Relaxed structures from a DFT study of interstitial Ar at the 90° Shockley partial in Si (Fd-3m)

They can include metastable forms and reference structures, such as a clean host or a free molecule. Learned potentials proposed many of the starting structures, and made any amorphous part.

The defect in the dipole's cell (ArSi576, charge +1, net moment 1 μB), relaxed in r2SCAN:
577
Lattice="18.8433 -18.9121 -0.0004 21.0148 18.9121 -0.0003 0 0 15.3992" pbc="T T T"
Si 16.458 -12.987 0.042
Si 23.084 -12.986 0.043
Si 18.674 -12.2 0.037
Si 25.256 -12.152 0.038
Si 11.933 -9.85 0.032
Si 18.643 -9.84 -0.002
Si 14.172 -9.049 0
Si 9.708 -5.79 0.048
Si 31.933 -3.038 0.032
Si 30.739 3.376 0.047
Si 30.722 5.794 0.042
Si 26.234 6.654 -0.001
Si 32.953 6.662 0.044
Si 26.262 9.045 0.02
Si 21.788 9.855 0.004
Si 28.497 9.854 0.038
Si 21.762 12.214 0.032
Si 17.365 12.985 0.016
Si 23.974 13.009 0.046
Si 17.286 15.336 0.047
Si 21.008 -16.147 0.093
Si 16.558 -15.346 0.077
Si 7.479 -6.657 0.053
Si 9.697 -3.373 0.068
Si 5.076 -2.743 0.103
Si 37.979 -0.393 0.14
Si 35.36 2.757 0.082
Si 8.642 2.9 0.129
Si 4.34 3.573 0.097
Si 23.88 15.367 0.082
Si 19.451 16.16 0.068
Si 31.62 -0.745 0.229
Si 2.485 0.408 0.174
Si 35.731 0.401 0.161
Si 4.741 -0.389 0.251
Si 29.343 -1.179 0.478
Si 9.085 0.622 0.531
Si 11.351 0.628 1.427
Si 15.732 -0.4 1.695
Si 30.755 -6.792 1.833
Si 13.149 -3.476 1.826
Si 19.918 -3.539 1.844
Si 26.457 -3.544 1.819
Si 28.702 -2.928 1.828
Si 15.448 -2.745 1.825
Si 22.163 -2.732 1.845
Si 22.485 -0.388 1.818
Si 17.991 0.391 1.764
Si 24.79 0.411 1.816
Si 18.278 2.739 1.826
Si 11.769 2.909 1.785
Si 13.983 3.593 1.806
Si 20.513 3.55 1.847
Si 14.051 5.931 1.839
Si 11.905 9.801 1.847
Si 15.298 -9.838 1.929
Si 21.953 -9.836 1.921
Si 28.52 -9.794 1.867
Si 17.531 -9.054 1.919
Si 24.151 -9.025 1.913
Si 17.567 -6.69 1.881
Si 24.173 -6.677 1.879
Si 32.962 -6.065 1.929
Si 13.087 -5.857 1.881
Si 19.802 -5.899 1.876
Si 26.38 -5.894 1.86
Si 24.975 2.759 1.876
Si 27.277 3.431 1.929
Si 27.35 5.832 1.927
Si 20.628 5.909 1.877
Si 16.259 6.69 1.867
Si 22.86 6.705 1.894
Si 9.684 6.801 1.861
Si 16.291 9.03 1.897
Si 22.9 9.068 1.923
Si 18.484 9.847 1.912
Si 25.129 9.86 1.933
Si 18.456 12.199 1.944
Si 17.697 -16.14 2.009
Si 19.894 -15.345 2.01
Si 13.092 -13.014 1.977
Si 19.789 -12.989 1.968
Si 15.321 -12.209 1.962
Si 21.988 -12.192 1.963
Si 10.816 -9.028 1.959
Si 10.829 -6.623 1.96
Si 6.323 -5.883 1.98
Si 32.967 -3.758 1.976
Si 6.251 -3.51 2.015
Si 35.052 -2.785 1.982
Si 8.471 -2.647 2.028
Si 31.955 2.664 2.016
Si 5.436 2.772 2.033
Si 34.182 3.524 2.004
Si 7.564 3.664 2.04
Si 7.506 5.996 1.968
Si 29.601 6.622 1.965
Si 29.612 9.03 1.962
Si 25.111 12.228 1.963
Si 20.65 13.003 1.959
Si 20.552 15.358 1.995
Si 22.745 16.158 2.012
Si 1.42 -0.395 2.092
Si 34.682 -0.433 2.092
Si 39.028 0.412 2.072
Si 32.417 0.296 2.167
Si 5.805 0.425 2.202
Ar 29.303 0.749 2.22
Si 8.084 -0.31 2.389
Si 12.368 -0.305 3.42
Si 14.659 0.403 3.595
Si 29.752 -3.775 3.747
Si 12.027 -2.647 3.742
Si 19.064 -0.403 3.689
Si 21.313 0.411 3.7
Si 14.991 2.745 3.722
Si 10.769 3.758 3.736
Si 18.641 -9.841 3.849
Si 25.23 -9.818 3.841
Si 14.172 -9.048 3.85
Si 20.857 -9.047 3.842
Si 27.425 -9.039 3.795
Si 14.2 -6.667 3.81
Si 20.889 -6.689 3.807
Si 27.434 -6.714 3.783
Si 29.665 -6.078 3.756
Si 16.454 -5.904 3.799
Si 23.105 -5.882 3.805
Si 16.552 -3.542 3.755
Si 23.218 -3.527 3.778
Si 18.813 -2.754 3.757
Si 25.448 -2.73 3.775
Si 21.593 2.761 3.771
Si 17.213 3.532 3.752
Si 23.85 3.561 3.792
Si 17.324 5.886 3.788
Si 23.963 5.924 3.818
Si 10.778 6.062 3.773
Si 12.997 6.735 3.767
Si 19.537 6.696 3.804
Si 26.212 6.706 3.825
Si 13.007 9.055 3.779
Si 19.576 9.054 3.834
Si 15.213 9.804 3.83
Si 21.789 9.854 3.85
Si 21.009 -16.148 3.943
Si 16.555 -15.349 3.927
Si 16.456 -12.99 3.892
Si 23.085 -12.987 3.893
Si 18.673 -12.201 3.887
Si 25.257 -12.153 3.888
Si 11.933 -9.845 3.884
Si 7.48 -6.651 3.9
Si 9.71 -5.785 3.896
Si 9.7 -3.37 3.916
Si 31.913 -2.996 3.897
Si 25.702 -0.383 3.854
Si 35.358 2.753 3.937
Si 4.341 3.572 3.947
Si 30.72 5.81 3.905
Si 32.952 6.669 3.901
Si 26.252 9.08 3.851
Si 28.497 9.863 3.884
Si 15.197 12.13 3.871
Si 21.763 12.213 3.88
Si 17.36 12.988 3.873
Si 23.975 13.005 3.893
Si 17.277 15.34 3.919
Si 23.881 15.364 3.931
Si 19.444 16.16 3.928
Si 5.076 -2.745 3.952
Si 37.955 -0.396 3.996
Si 2.486 0.407 4.027
Si 35.695 0.395 4.03
Si 28.317 2.793 4.025
Si 8.643 2.899 3.977
Si 30.714 3.397 3.952
Si 31.552 -0.713 4.127
Si 4.742 -0.39 4.102
Si 9.089 0.621 4.379
Si 27.7 0.588 4.791
Si 29.452 -0.79 5.156
Si 11.355 0.627 5.275
Si 15.733 -0.398 5.545
Si 17.992 0.39 5.613
Si 11.771 2.909 5.635
Si 28.524 -9.798 5.714
Si 30.758 -6.809 5.696
Si 17.556 -6.696 5.73
Si 24.179 -6.682 5.73
Si 13.089 -5.852 5.73
Si 19.787 -5.906 5.725
Si 26.389 -5.902 5.714
Si 26.473 -3.556 5.694
Si 13.151 -3.473 5.676
Si 19.889 -3.549 5.69
Si 28.722 -2.937 5.652
Si 15.45 -2.744 5.674
Si 22.118 -2.736 5.689
Si 22.276 -0.38 5.667
Si 24.479 0.436 5.671
Si 18.274 2.737 5.675
Si 24.914 2.787 5.739
Si 13.986 3.592 5.654
Si 20.505 3.551 5.697
Si 14.053 5.93 5.69
Si 20.626 5.909 5.727
Si 16.262 6.686 5.718
Si 22.855 6.712 5.745
Si 9.686 6.798 5.709
Si 11.912 9.79 5.706
Si 13.09 -13.022 5.828
Si 19.788 -12.991 5.817
Si 15.317 -12.213 5.813
Si 21.987 -12.194 5.812
Si 15.293 -9.842 5.778
Si 21.953 -9.838 5.771
Si 17.525 -9.058 5.768
Si 10.819 -9.016 5.81
Si 24.15 -9.029 5.762
Si 10.832 -6.614 5.811
Si 32.942 -6.021 5.797
Si 6.325 -5.882 5.83
Si 35.024 -2.77 5.849
Si 27.167 3.693 5.832
Si 7.507 5.993 5.818
Si 27.295 6.016 5.799
Si 29.592 6.656 5.821
Si 16.294 9.026 5.752
Si 22.899 9.073 5.773
Si 29.614 9.054 5.815
Si 18.485 9.845 5.763
Si 25.128 9.863 5.787
Si 18.457 12.199 5.795
Si 25.111 12.23 5.814
Si 20.651 13.002 5.81
Si 20.554 15.358 5.848
Si 17.696 -16.142 5.858
Si 19.893 -15.347 5.859
Si 32.913 -3.698 5.861
Si 6.254 -3.51 5.864
Si 8.473 -2.646 5.877
Si 1.413 -0.398 5.941
Si 39.018 0.41 5.923
Si 31.95 2.651 5.867
Si 5.438 2.771 5.882
Si 34.176 3.515 5.855
Si 7.566 3.662 5.89
Si 22.747 16.156 5.862
Si 34.648 -0.422 5.982
Si 32.356 0.296 6.073
Si 5.811 0.424 6.05
Si 8.089 -0.31 6.238
Si 27.662 0.52 7.206
Si 12.369 -0.305 7.271
Si 14.659 0.402 7.447
Si 27.423 -9.058 7.643
Si 27.431 -6.741 7.631
Si 29.659 -6.103 7.618
Si 23.092 -5.889 7.646
Si 29.693 -3.812 7.587
Si 16.546 -3.545 7.609
Si 23.186 -3.535 7.614
Si 18.804 -2.757 7.614
Si 25.396 -2.725 7.599
Si 12.028 -2.646 7.593
Si 19.023 -0.403 7.568
Si 25.511 -0.365 7.588
Si 21.248 0.421 7.6
Si 14.989 2.745 7.574
Si 21.567 2.768 7.634
Si 17.212 3.527 7.604
Si 10.771 3.757 7.586
Si 17.326 5.88 7.638
Si 10.779 6.062 7.623
Si 13.001 6.73 7.622
Si 13.011 9.048 7.636
Si 16.457 -12.99 7.741
Si 23.083 -12.991 7.742
Si 18.672 -12.203 7.736
Si 25.255 -12.159 7.736
Si 11.928 -9.849 7.732
Si 18.638 -9.844 7.698
Si 25.226 -9.827 7.69
Si 14.168 -9.051 7.699
Si 20.853 -9.051 7.69
Si 14.196 -6.67 7.66
Si 20.88 -6.694 7.653
Si 16.45 -5.907 7.65
Si 9.711 -5.782 7.748
Si 28.312 2.768 7.673
Si 23.817 3.579 7.658
Si 30.708 5.798 7.746
Si 23.95 5.941 7.679
Si 19.536 6.695 7.656
Si 32.943 6.662 7.746
Si 26.186 6.761 7.725
Si 19.578 9.052 7.684
Si 26.239 9.118 7.733
Si 15.212 9.81 7.679
Si 21.789 9.854 7.702
Si 28.495 9.872 7.741
Si 15.193 12.14 7.715
Si 21.765 12.213 7.73
Si 17.359 12.99 7.723
Si 23.978 13.005 7.746
Si 21.009 -16.15 7.791
Si 16.557 -15.349 7.776
Si 7.481 -6.645 7.754
Si 9.701 -3.368 7.767
Si 31.796 -2.896 7.761
Si 5.08 -2.745 7.801
Si 35.362 2.753 7.785
Si 8.645 2.898 7.828
Si 30.696 3.376 7.76
Si 4.34 3.569 7.796
Si 17.273 15.344 7.765
Si 23.886 15.363 7.78
Si 19.444 16.16 7.778
Si 4.745 -0.39 7.948
Si 37.957 -0.396 7.854
Si 2.49 0.406 7.87
Si 35.698 0.397 7.892
Si 31.268 -0.61 8.011
Si 9.091 0.62 8.23
Si 28.964 -0.572 8.836
Si 11.358 0.627 9.128
Si 28.636 -2.857 9.408
Si 15.717 -0.4 9.408
Si 30.758 -6.811 9.549
Si 26.371 -5.92 9.544
Si 26.433 -3.581 9.506
Si 13.147 -3.476 9.528
Si 19.891 -3.548 9.544
Si 15.445 -2.746 9.528
Si 22.123 -2.737 9.541
Si 22.308 -0.382 9.521
Si 17.967 0.391 9.488
Si 24.524 0.44 9.521
Si 18.265 2.737 9.534
Si 11.771 2.909 9.486
Si 13.986 3.589 9.509
Si 14.054 5.926 9.544
Si 15.293 -9.842 9.628
Si 21.949 -9.843 9.619
Si 28.524 -9.801 9.565
Si 17.525 -9.058 9.618
Si 24.144 -9.035 9.609
Si 17.556 -6.696 9.58
Si 24.165 -6.691 9.571
Si 32.933 -5.995 9.629
Si 13.086 -5.856 9.582
Si 19.788 -5.905 9.575
Si 24.925 2.777 9.571
Si 20.493 3.556 9.561
Si 27.22 3.553 9.601
Si 20.62 5.913 9.585
Si 27.314 5.918 9.622
Si 16.264 6.681 9.566
Si 22.848 6.717 9.606
Si 9.686 6.795 9.56
Si 16.297 9.019 9.593
Si 22.896 9.078 9.63
Si 11.912 9.789 9.562
Si 18.487 9.842 9.612
Si 18.461 12.196 9.641
Si 17.701 -16.141 9.706
Si 19.896 -15.346 9.708
Si 13.088 -13.02 9.672
Si 19.789 -12.991 9.666
Si 15.316 -12.212 9.66
Si 21.986 -12.196 9.661
Si 10.815 -9.023 9.659
Si 10.829 -6.619 9.661
Si 6.325 -5.879 9.684
Si 32.888 -3.66 9.67
Si 6.255 -3.508 9.716
Si 35.014 -2.767 9.689
Si 8.474 -2.645 9.728
Si 31.946 2.652 9.695
Si 5.437 2.77 9.732
Si 34.173 3.519 9.693
Si 7.565 3.662 9.739
Si 7.507 5.993 9.668
Si 29.589 6.636 9.665
Si 29.61 9.04 9.663
Si 25.12 9.881 9.66
Si 25.108 12.243 9.677
Si 20.655 13 9.659
Si 20.561 15.355 9.692
Si 22.752 16.154 9.711
Si 1.429 -0.398 9.787
Si 34.605 -0.425 9.815
Si 39.041 0.413 9.763
Si 32.299 0.293 9.902
Si 5.809 0.424 9.9
Si 8.087 -0.309 10.088
Si 27.988 0.338 10.912
Si 12.366 -0.307 11.129
Si 25.719 -0.384 11.326
Si 14.656 0.4 11.311
Si 29.644 -6.035 11.435
Si 29.672 -3.723 11.361
Si 25.432 -2.733 11.429
Si 12.026 -2.649 11.446
Si 19.04 -0.404 11.422
Si 21.275 0.416 11.45
Si 14.988 2.742 11.43
Si 28.382 2.653 11.448
Si 10.769 3.756 11.437
Si 18.64 -9.841 11.547
Si 25.228 -9.82 11.537
Si 14.17 -9.051 11.549
Si 20.855 -9.048 11.539
Si 27.425 -9.046 11.49
Si 14.198 -6.671 11.511
Si 20.885 -6.691 11.503
Si 27.43 -6.725 11.469
Si 16.452 -5.906 11.501
Si 23.1 -5.885 11.492
Si 16.548 -3.544 11.461
Si 23.208 -3.53 11.462
Si 18.807 -2.757 11.467
Si 21.581 2.764 11.481
Si 17.21 3.528 11.463
Si 23.837 3.569 11.497
Si 17.325 5.881 11.492
Si 23.957 5.928 11.526
Si 10.778 6.061 11.474
Si 12.998 6.73 11.474
Si 19.535 6.695 11.513
Si 13.009 9.049 11.488
Si 19.578 9.052 11.538
Si 15.213 9.804 11.513
Si 15.198 12.131 11.532
Si 21.009 -16.148 11.642
Si 16.559 -15.346 11.622
Si 16.458 -12.987 11.589
Si 23.084 -12.988 11.592
Si 18.674 -12.201 11.585
Si 25.257 -12.154 11.586
Si 11.93 -9.851 11.581
Si 7.479 -6.652 11.604
Si 9.709 -5.787 11.599
Si 9.699 -3.371 11.619
Si 31.812 -2.905 11.605
Si 35.363 2.758 11.623
Si 30.723 3.372 11.595
Si 4.341 3.572 11.647
Si 30.716 5.792 11.593
Si 26.209 6.703 11.552
Si 32.948 6.661 11.593
Si 26.251 9.078 11.574
Si 21.789 9.854 11.558
Si 28.496 9.862 11.589
Si 21.765 12.213 11.583
Si 17.363 12.987 11.565
Si 23.976 13.009 11.606
Si 17.283 15.34 11.595
Si 23.885 15.366 11.635
Si 19.45 16.159 11.616
Si 5.08 -2.744 11.653
Si 37.971 -0.395 11.679
Si 2.493 0.408 11.722
Si 35.719 0.402 11.694
Si 8.642 2.899 11.678
Si 4.747 -0.389 11.801
Si 31.352 -0.62 11.91
Si 9.084 0.622 12.081
Si 29.057 -0.594 12.726
Si 11.348 0.627 12.979
Si 28.673 -2.861 13.271
Si 15.735 -0.401 13.263
Si 22.404 -0.385 13.338
Si 17.995 0.389 13.347
Si 24.663 0.414 13.293
Si 11.768 2.908 13.337
Si 28.52 -9.793 13.413
Si 30.746 -6.776 13.372
Si 17.563 -6.692 13.43
Si 24.17 -6.685 13.42
Si 13.087 -5.857 13.432
Si 19.796 -5.901 13.425
Si 26.378 -5.914 13.391
Si 26.457 -3.574 13.362
Si 13.149 -3.477 13.379
Si 19.906 -3.543 13.392
Si 15.45 -2.746 13.381
Si 22.143 -2.734 13.386
Si 18.277 2.736 13.386
Si 24.957 2.757 13.402
Si 20.51 3.548 13.412
Si 27.261 3.473 13.397
Si 13.982 3.589 13.359
Si 14.052 5.925 13.393
Si 20.628 5.907 13.436
Si 16.259 6.687 13.415
Si 9.685 6.801 13.41
Si 16.294 9.026 13.439
Si 11.903 9.813 13.403
Si 13.096 -13.015 13.521
Si 19.788 -12.99 13.516
Si 15.323 -12.208 13.51
Si 21.986 -12.194 13.511
Si 15.297 -9.838 13.478
Si 21.951 -9.84 13.469
Si 17.53 -9.055 13.468
Si 10.816 -9.028 13.508
Si 24.148 -9.031 13.458
Si 10.829 -6.622 13.511
Si 32.953 -6.044 13.458
Si 6.324 -5.884 13.534
Si 32.939 -3.73 13.469
Si 35.039 -2.779 13.523
Si 31.971 2.657 13.544
Si 34.19 3.525 13.542
Si 27.337 5.861 13.454
Si 7.506 5.997 13.518
Si 29.596 6.626 13.51
Si 22.859 6.705 13.457
Si 29.611 9.032 13.511
Si 22.901 9.067 13.481
Si 18.485 9.845 13.461
Si 25.132 9.851 13.504
Si 18.46 12.198 13.488
Si 25.113 12.223 13.525
Si 20.652 13.004 13.508
Si 20.558 15.359 13.539
Si 17.695 -16.139 13.555
Si 19.893 -15.345 13.558
Si 6.252 -3.511 13.567
Si 8.471 -2.647 13.579
Si 1.421 -0.393 13.635
Si 34.704 -0.423 13.634
Si 39.03 0.413 13.608
Si 5.437 2.772 13.583
Si 7.565 3.666 13.59
Si 22.748 16.161 13.56
Si 32.451 0.315 13.706
Si 5.808 0.426 13.752
Si 8.085 -0.31 13.94
Si 28.026 0.327 14.714
Si 12.361 -0.307 14.973
Si 29.726 -3.745 15.236
Si 25.766 -0.392 15.184
Si 14.65 0.401 15.152
Si 27.425 -9.044 15.344
Si 27.414 -6.719 15.328
Si 29.638 -6.072 15.294
Si 23.108 -5.882 15.345
Si 16.559 -3.541 15.31
Si 23.216 -3.526 15.313
Si 18.824 -2.754 15.316
Si 25.442 -2.73 15.278
Si 12.024 -2.65 15.294
Si 19.102 -0.405 15.269
Si 21.374 0.401 15.295
Si 28.399 2.648 15.313
Si 14.988 2.743 15.276
Si 21.611 2.755 15.329
Si 17.21 3.533 15.307
Si 23.871 3.543 15.343
Si 10.767 3.759 15.287
Si 17.323 5.888 15.339
Si 10.776 6.065 15.323
Si 12.996 6.736 15.317
Si 13.006 9.057 15.326
Si 25.227 -9.816 15.39
Si 20.859 -9.046 15.39
Si 14.202 -6.668 15.361
Si 20.891 -6.688 15.353
Si 16.458 -5.903 15.351
Si 23.973 5.907 15.374
Si 19.534 6.698 15.357
Si 19.576 9.055 15.385
Si 15.214 9.801 15.366
Si 15.202 12.126 15.389
